Computed values

- 4H-SiC in #186, (Si_C–O_i) defect complex, C(h) site, total magnetization 0 μ_B (q = +2) and 1 μ_B (q = +1), metastable structure at q = +1: HSE06 hybrid DFT (remark: one charge is never the lowest (negative U); such values missed their lab check) lattice relaxation energy in charge state +2, starting from the relaxed structure of charge state +1 1.30 eV, Huang–Rhys factor in charge state +2, starting from the geometry of charge state +1 31, ħΩ (charge +2, +2/+1 configuration coordinate) 40 meV, lattice relaxation energy in charge state +1, starting from the relaxed structure of charge state +2 0.81 eV, Huang–Rhys factor in charge state +1, starting from the geometry of charge state +2 24, ħΩ (charge +1, +2/+1 configuration coordinate) 31 meV
- diamond cubic Si in #227, (Au_Si–C_i) defect complex, total spin moment of 1 μB in the 0 charge state and 0 μB in the -1 charge state: r2SCAN meta-GGA (remark: the spin is unsure; the same atoms are lower as another defect; may be a broken-symmetry spin state; such values missed their lab check) lattice relaxation energy in charge state 0, starting from the relaxed structure of charge state -1 0.06 eV, Huang–Rhys factor in charge state 0, starting from the geometry of charge state -1 2.8, ħΩ (charge 0, 0/-1 configuration coordinate) 21 meV, lattice relaxation energy in charge state -1, starting from the relaxed structure of charge state 0 0.06 eV, Huang–Rhys factor in charge state -1, starting from the geometry of charge state 0 2.9, ħΩ (charge -1, 0/-1 configuration coordinate) 22 meV